Calculated properties

With HSE06, we obtain for KCuS4 (C2/c) a net magnetic moment of 0.00 μB/atom.
With r²SCAN, we obtain for Hf2Zn2N (P-3m1) a net magnetic moment of 0.00 μB/atom.
Calculations on ScHf$_4$N$_5$ (I4/m, tetragonal) with r²SCAN yield a net magnetic moment of 0.00 μB/atom.
Calculations on NaMgAlH6 (P321) with r²SCAN yield a net magnetic moment of 0.00 μB/atom.
With r²SCAN, we obtain for Pd6Cu4Au6B (Im-3m) a net magnetic moment of 0.00 μB/atom.
With revTPSS, we obtain for Ti$_2$VN$_3$ (C2/m, monoclinic) a net magnetic moment of 0.00 μB/atom.
With r²SCAN, we obtain for Hf$_5$C$_3$Te (P$\bar{6}$2m, hexagonal) a net magnetic moment of 0.00 μB/atom.
With r²SCAN, we obtain for Pd$_5$Tl$_3$ (Pbcm, orthorhombic) a net magnetic moment of 0.00 μB/atom.
With r²SCAN, we obtain for MgPt3Cu2 (Cmmm) a net magnetic moment of 0.00 μB/atom.
With HSE06, we obtain for Y$_5$TaWO$_{12}$ (C2, monoclinic) a net magnetic moment of 0.00 μB/atom.
Calculations on Bi$_2$OSe$_2$ (P4/nmm, tetragonal) with r²SCAN+rVV10 yield a net magnetic moment of 0.00 μB/atom.
Calculations on CoSe2 (P-3m1) with r²SCAN yield a net magnetic moment of 0.00 μB/atom.
With HSE06, we obtain for ordered Mg$_{0.5}$Zn$_{0.5}$O (P4/mmm, tetragonal) a net magnetic moment of 0.00 μB/atom.
Calculations on Cu2GeI4 (R-3m) with r²SCAN+rVV10 yield a net magnetic moment of 0.00 μB/atom.
With r²SCAN+rVV10, we obtain for Ba$_4$Nd$_4$Cd$_4$HF (I$\bar{4}$, tetragonal) (remark: 4f moments left out; the magnetic order is undecided) a net magnetic moment of 0.08 μB/atom.
With HSEsol, we obtain for BiCu$_{16}$Hg$_8$Si$_7$Te$_{31}$I (Cm, monoclinic) a net magnetic moment of 0.00 μB/atom.
With r²SCAN, we obtain for Ba3In2O5Cl2 (I4/mmm) a net magnetic moment of 0.00 μB/atom.
With r²SCAN, we obtain for Rb$_2$LiGdH$_6$ (Fm$\bar{3}$m, cubic) a net magnetic moment of 0.00 μB/atom.
Calculations on MgCd$_2$GeTe$_4$ (I$\bar{4}$, tetragonal) with r²SCAN yield a net magnetic moment of 0.00 μB/atom.
With r²SCAN+rVV10, we obtain for Si$_7$C$_7$H (P$\bar{3}$m1, trigonal) a net magnetic moment of 0.00 μB/atom.
Calculations on Li$_4$Mn$_{11}$O$_{24}$ (C2/m, monoclinic) with r²SCAN+U (remark: the magnetic order is undecided) yield a net magnetic moment of 0.85 μB/atom.
With r²SCAN+rVV10, we obtain for Ga$_2$GeTe$_2$ (P3m1, trigonal) a net magnetic moment of 0.00 μB/atom.
Calculations on Zr$_8$C$_7$ (Fm$\bar{3}$m, cubic) with r²SCAN yield a net magnetic moment of 0.00 μB/atom.
Calculations on PtHgTl (P$\bar{6}$2m, hexagonal) with LDA yield a net magnetic moment of 0.00 μB/atom.
Calculations on NaGaSe2 (I4/mcm) with r²SCAN yield a net magnetic moment of 0.00 μB/atom.
With GGA-PBEsol, we obtain for Zr$_7$C$_2$N$_6$ (P4$_3$32, cubic) a net magnetic moment of 0.00 μB/atom.
With r²SCAN+rVV10, we obtain for Sr2Ta2O7 (Cmc21) a net magnetic moment of 0.00 μB/atom.
Calculations on Cu13O7 (C2/c) with r²SCAN+U+rVV10 (remark: the magnetic order is undecided) yield a net magnetic moment of 0.05 μB/atom.
Calculations on Ba3GeO (R-3) with r²SCAN (remark: the magnetic order is undecided) yield a net magnetic moment of 0.00 μB/atom.
Calculations on AlIrCl$_6$ (C2/c, monoclinic) with r²SCAN+rVV10 yield a net magnetic moment of 0.00 μB/atom.
With HSE06, we obtain for Na8SrZnW2N8 (C2) a net magnetic moment of 0.00 μB/atom.
Calculations on LiAlMo$_2$N$_4$ (Pnnm, orthorhombic) with r²SCAN yield a net magnetic moment of 0.00 μB/atom.